Computed values

## the reaction NiCp(NO)* + H* → Ni(NO)* + CpH* on Ni-terminated δ-Ni2Si(100) (axes b < a < c)
harmonic transition-state theory on RPBE//rev-vdW-DF2 results
remark: the saddle is only one stage's, and another may be higher; DFT didn't follow the whole path
log10 of the forward rate constant in s⁻¹ (200 °C, per site at unit coverages): 6.2
log10 of the forward rate constant in s⁻¹ (300 °C, per site at unit coverages): 7.4
log10 of the forward rate constant in s⁻¹ (400 °C, per site at unit coverages): 8.1
log10 of the backward rate constant in s⁻¹ (300 °C, per site at unit coverages): 4.5

## monoclinic HfO2 [P21/c], Tc on Hf's site, in its lowest form at each charge
r2SCAN results
remark: the supercell may bias an open shell's anisotropy; not checked against measurements
slope of the formation energy with tensile biaxial strain in the (001) plane (charge 0): 73 meV/%
slope of the formation energy with tensile strain under uniaxial stress along [100] (charge 0): -3 meV/%

## anatase TiO2 with 4 Ta for Ti and 1 Ti vacancy in 16 formula units, lowest arrangement found, stress-free, space group P-4m2
r²SCAN+rVV10 results
remark: not checked against measurements
shortest lattice constant: 3.833 Å
middle lattice constant: 3.833 Å
longest lattice constant: 9.452 Å
volume per formula unit: 34.72 Å³
largest displacement from an ideal site: 0.30 Å

## gas-phase reaction Ru(Me-amd)3 + H2O → Ru(OH)(Me-amd)2 + HMe-amd, Me-amd: N,N'-dimethylacetamidinato
ωB97M(2)//PBE0-D3(BJ) results
remark: not checked against measurements; the saddle lies below the separated products; the barrier from the reactants' complex may be much higher
activation enthalpy at 298 K (one step, from separated reactants): 25.9 kJ/mol

## aqueous half-reaction [RuF2(OH)2(H2O)2] + H⁺ + e⁻ ⇌ [RuF2(OH)(H2O)3]
ωB97M-V/SMD//B3LYP-D4 with 12 explicit outer waters results
remark: the method's mean absolute error on like measurements is 0.19 V
standard reduction potential vs SHE: 1.14 V

## [Ni(CHO2)(H2O)5]+ (solvent: water), octahedral, triplet, ligand bound by 1 carboxyl O; ligand, in any protonation state: formate
ωB97M-V/SMD//B3LYP-D4 with no outer waters results
HOMO energy: -10.245 eV
LUMO energy (may be a diffuse state): 0.496 eV
continuum solvation energy: -356.2 kJ/mol
dipole moment (about the center of mass): 12.45 D

## zinc blende aluminum phosphide [F-43m], point defect Ta_Al
DD-RSH-CAM results
remark: spin-orbit coupling matters here, and is left out; less sure for a partly filled d or f shell
transition level above valence band (+2/+1): 0.77 eV
transition level below conduction band (+2/+1): 1.72 eV
transition level above valence band (+1/0): 1.39 eV
transition level below conduction band (+1/0): 1.10 eV

## gallium nitride, point defect O_i, charge state -2
PBEsol results
distance from O to N (the 4th to 6th nearest N): 2.50 Å
stretching force constant between O and N (the 4th to 6th nearest N): 5.6 eV/Å²